Computed values

According to DFT-HSE06, C8F15Hg (P-1) has a computed fundamental gap including spin–orbit effects of 5.17 eV.

According to DFT-r2SCAN, Rh2SbScTeTi (P-4m2) has a net spin moment of 0.00 μ_B/atom.